Calculated properties

Within our DFT code (rVV10), the SiO<sub>2</sub> cancrinite framework at a temperature of 445 K and a pressure of 3 bar (10% SF<sub>6</sub>, balance N<sub>2</sub>) is found to have a selectivity S of 1450.
Within RPBE, the cubic In1 Ir1 Sn1 (111) surface in F-43m, cubic (remark: on the In side of (111), nearest to Ir) is found to have a DFT-RPBE energy of side-by-side CH<sub>4</sub> dissociation products of 1.35 eV.
Within r²SCAN, the hexagonal Cd1 Pt3 Rb2 Tl4 (0001) surface in P6/mmm, hexagonal is found to have a surface energy γ of 0.01 J/m^2.
Within r²SCAN, the hexagonal Ni1 Pr1 Sb1 (10-13) surface in P6<sub>3</sub>/mmc, hexagonal (spin polarisation off) is found to have a surface energy γ of 1.14 J/m^2.
Within r²SCAN+rVV10, the B2 ZrRu (211) surface in Pm-3m, cubic is found to have a surface energy γ of 2.72 J/m^2.
Tl2C2O4 in P21/c was studied in HSE, where its calculated band gap E<sub>g</sub> equals 3.84 eV.
Within r²SCAN, monoclinic O5 Te1 Y2 in P2<sub>1</sub>/m, monoclinic is found to have a total magnetic moment per atom of 0.00 μ_B/atom.
monoclinic H1 Rb1 S1 Si1 in P2<sub>1</sub>/m, monoclinic was studied in r²SCAN, where its density equals 2.58 g/cm³, its E<sub>compound</sub> − E<sub>competing</sub> phases equals 29 meV per atom and its E<sub>coh</sub> equals 3.42 eV/atom.
triclinic Al2 Li2 O10 Si3 in P-1, triclinic was studied in r²SCAN, where its density equals 3.22 g/cm³, its E<sub>compound</sub> − E<sub>competing</sub> phases equals 23 meV per atom and its E<sub>coh</sub> equals 6.12 eV/atom. In experiments on Al2 Li2 O10 Si3 (high-quartz solid solution, P6222), the density is 2.39 g/cm³ (single crystal).
Within GGA-PBE, tetragonal Al2 Ba1 Ge2 in I4/mmm, tetragonal is found to have an enthalpy of formation of -0.41 eV/atom.
Within r²SCAN, tetragonal F7 La1 Pb2 in I4/m, tetragonal (spin polarisation off) is found to have a density of 7.33 g/cm³.
hexagonal Ga2 O7 Sc2 Zn1 in P6<sub>3</sub>mc, hexagonal was studied in TASK, where its calculated direct–fundamental bandgap difference (TASK) equals 0.00 eV.
Cd3Zn2S5 in C2 was studied in r²SCAN+rVV10, where its density equals 4.63 g/cm³, its E<sub>compound</sub> − E<sub>competing</sub> phases equals 8 meV per atom and its E<sub>coh</sub> equals 3.13 eV/atom.
Within r²SCAN, orthorhombic Ag1 Be1 Cs1 S2 in Cmme, orthorhombic is found to have a total magnetic moment per atom of 0.00 μ_B/atom.
Cu-covered Pt(111) was studied in VASP (RPBE), where its ε<sub>d</sub> equals -1.81 eV, its lowest second-layer exchange energy equals -0.65 eV, its residual of OH from the linear scaling relationship (LSR) equals -0.54 eV and its η<sub>ORR</sub> equals 1.81 V.
rhombohedral Al2 C4 Ta2 Ti1 in R-3m, rhombohedral was studied in r²SCAN, where its calculated band gap E<sub>g</sub> equals 0.00 eV.
tetragonal As2 Cs1 Cu1 Ru1 in I-4m2, tetragonal was studied in r²SCAN+rVV10, where its volume per atom equals 23.5 A^3/atom.
Within DFT-LDA, tetragonal lead titanate (PbTiO<sub>3</sub>) in P4mm, tetragonal is found to have a density of 8.35 g/cm³. In the lab, it shows a density of 7.9 g/cm³ (single crystal).
B2 CoGa in Pm-3m was studied in r²SCAN, where its maximum magnetic moment on an individual atom equals 0.72 μ_B, its magnetization equals 0.00 T, its modulus of the electron spin polarization P(E<sub>F</sub>) equals 0.0 % and its lowest energy among non-FM spin configurations, referenced to FM equals -39 meV per magnetic atom.
AcPd2Ga in Pnma was studied in r²SCAN, where its total magnetic moment per atom equals 0.00 μ_B/atom.
Within GGA-PBE, orthorhombic La1 Re4 Si2 in Cmmm, orthorhombic is found to have a total magnetic moment per atom of 0.00 μ_B/atom.
half-Heusler TaIrGe was studied in HSE, where its calculated E<sub>g</sub>^dir equals 2.47 eV.
Within r²SCAN+rVV10, with faces that a learned potential relaxed and DFT didn't, SrScSb in I4/mmm is found to have an E<sub>f</sub> (5 nm NP, from slabs relaxed by MLIP, not DFT) of -0.812 eV/atom.
monoclinic O7 Si2 W1 in P2, monoclinic was studied in r²SCAN+rVV10, where its density equals 3.89 g/cm³ and its E<sub>coh</sub> equals 6.50 eV/atom.